{"formula": "ZnBeS2", "sg": "Pmc21", "xc": "HSE06 with spin-orbit coupling where it matters, at 300 K", "hole density-of-states effective mass (HSE06) [m_e]": 1.32}
{"formula": "CrMn", "sg": "Pm-3m", "xc": "DFT (r2SCAN)", "V/N [Å³ per atom]": 14.1}
{"formula": "Sr2Si3O8", "sg": "P21/c", "xc": "hybrid DFT (HSE06)", "calculated smallest valence-to-conduction band separation at the same k-point [eV]": 6.21}
{"formula": "Cu2ReCl6", "sg": "R-3", "xc": "optB88-vdW", "formation energy per atom [eV atom⁻¹]": -0.75}
{"formula": "Cs2MgGeTe2Se2", "sg": "C2", "xc": "HSE06+D3", "V/N [Å³ per atom]": 35.8}
{"formula": "LiInS2", "sg": "R-3m", "xc": "r2SCAN+rVV10", "calculated smallest valence-to-conduction band separation at the same k-point [eV]": 2.31, "expt.": "LiInS2 (orthorhombic, Pna21): band gap = 3.57 eV (direct)"}
{"formula": "rock-salt NaF", "sg": "Fm-3m", "xc": "DFT (r2SCAN)", "ρ [g/cm3]": 2.87, "energy relative to the most stable decomposition products [meV per atom]": -623, "cohesive energy per atom [eV atom⁻¹]": 3.93, "expt.": "density = 2.79 g/cm³ (cubic, single crystal, 298 K), cohesive energy = 182 kcal/mol"}
{"formula": "LaSc2TlN", "sg": "P4/mmm", "case": "(103) slab", "xc": "DFT (r2SCAN)", "specific surface energy [J/m2]": 0.99}
{"formula": "VRu5Ir2", "sg": "Amm2", "case": "(001) slab", "xc": "DFT (r2SCAN)", "specific surface energy [J/m2]": 3.03}
{"formula": "BiMgAsIBr", "sg": "R3m", "xc": "HSE06+D3", "net magnetic moment μ [μ_B/atom]": 0.00}
{"formula": "LiCaLaWO6", "sg": "P21", "xc": "DFT (r2SCAN)", "V/N [Å³ per atom]": 12.2}
{"formula": "β-NaVO3", "xc": "r2SCAN+rVV10", "formation energy per atom [eV atom⁻¹]": -2.51, "expt.": "NaVO3 (C2/c): formation enthalpy = -1151 kJ/mol, or -2.3868 eV/atom (298 K)"}
{"formula": "CaSc4InN3", "sg": "Cmcm", "xc": "DFT (r2SCAN)", "V/N [Å³ per atom]": 16.6}
{"formula": "TaAu4Al", "sg": "Cmmm", "xc": "DFT (r2SCAN)", "ρ [g/cm3]": 16.23, "cohesive energy per atom [eV atom⁻¹]": 4.34, "density of states at the Fermi level [per eV per atom]": 0.367}
{"formula": "NbCo6Sn3", "sg": "P63/m", "xc": "a learned potential, on slabs that it relaxed and DFT didn't", "area-weighted surface energy of the Wulff shape (MLIP-relaxed slabs, no DFT relaxation) [J/m2]": 1.37, "area fraction of the dominant facet family in the Wulff shape (MLIP-relaxed slabs, no DFT relaxation) [%]": 55, "equilibrium crystal shape (ECS) flatness (slabs relaxed by ML potential, not DFT)": 1, "elongation of the equilibrium crystal shape from slabs relaxed with a machine-learned potential rather than DFT": 1.33, "Wulff shape sphericity (MLIP-relaxed slabs, no DFT relaxation)": 0.93}
{"formula": "MnAl2", "sg": "C2/c", "case": "no spin", "xc": "DFT (r2SCAN)", "formation energy per atom [eV atom⁻¹]": -0.04}
{"formula": "Tl3CdCl5", "sg": "C2/m", "xc": "r2SCAN+rVV10", "bulk modulus B [GPa]": 23}
{"formula": "Hf4Zr16O37S", "sg": "P1", "xc": "DFT (r2SCAN)", "G [GPa]": 79, "Young's modulus E [GPa]": 207}
{"formula": "YAu3", "sg": "Cmcm", "case": "(130) slab", "xc": "DFT (r2SCAN)", "specific surface energy [J/m2]": 0.99}
{"formula": "Sc2Zr3H4S2", "sg": "I4/mmm", "xc": "DFT (r2SCAN)", "G [GPa]": 37, "Young's modulus E [GPa]": 100}
{"formula": "Sr2V3O9", "sg": "Cc", "xc": "r2SCAN+U", "bulk modulus B [GPa]": 90}
{"formula": "Hf2Tl2N", "sg": "P-3m1", "case": "(0001) slab", "xc": "DFT (r2SCAN)", "work function Φ [eV]": 4.42}
{"formula": "Li3CuHgZnSnSiS8", "sg": "P2", "xc": "hybrid DFT (HSE06)", "calculated smallest valence-to-conduction band separation at the same k-point [eV]": 2.50, "calculated energy gap including spin-orbit interaction [eV]": 2.49}
{"formula": "TiRu8Si7", "sg": "Pm-3m", "case": "(110) surface, slab: large", "xc": "DFT (r2SCAN)", "meta-GGA (r2SCAN) adsorption energy for *C [eV]": 2.10, "meta-GGA (r2SCAN) adsorption energy for *O [eV]": -0.98, "difference in adsorption energies (C minus O) at the r²SCAN level [eV]": 3.08}